Crystal  Symmetry  System  lab value  Method  Remark  Result
Be2Rh  Fd-3m  -  -  linear response in r²SCAN  -  electron-phonon coupling constant λ (r2SCAN) 0.38
AuCa2ISi  R3m  -  -  r²SCAN  -  net magnetic moment μ 0.00 μ_B/atom
Cl6HfTe4  P-1  -  -  r²SCAN+D4  -  calculated bandgap 1.19 eV
PbSb2O6-type calcium metaantimonate  -  -  band gap 3.6 eV (layered structure)  HSE06  -  calculated bandgap 4.89 eV
CuPdZn2  Fm-3m  wavelength: 633, thickness: 10  -  PBEsol, for the best-conducting or the mean polarisation  above a zero of ε1 at 3.03 eV that is too damped to count  lowest plasmon energy for the most conductive or the average polarisation 12.91 eV
AuH2P  P3121  -  -  r²SCAN+rVV10  -  net magnetic moment μ 0.00 μ_B/atom
CaH4Y  P4/mmm  -  -  r²SCAN  -  net magnetic moment μ 0.00 μ_B/atom
CuGaMgTe3  C2221  -  -  HSE06  -  atomic volume 29.6 Å^3/atom
KTlCl4  I41/a  -  -  r²SCAN+rVV10  -  lowest optical phonon frequency 34 cm^-1; highest Γ-point phonon frequency including LO–TO splitting 300 cm^-1; combined spectral width of the hyperbolic regions 67 cm^-1; lowest polar transverse optical phonon frequency ω_TO 45 cm^-1
HgAlO2  P63/mmc  -  -  r²SCAN  the magnetic order is undecided  maximum local magnetic moment 0.08 μ_B; net magnetization 0.06 T; spin polarization ratio at the Fermi energy (absolute value) 17 %; energy by which FM order is favored over the best competing order 2 meV per magnetic atom
CsNa2PS4  Pmn21  -  -  r²SCAN  -  ε_elec from r2SCAN 3.66
hafnium nitride (HfN)  P63/mmc  -  -  phonons alone in r²SCAN, at 300 K  -  electron MFP at 300 K from r²SCAN 15.9 nm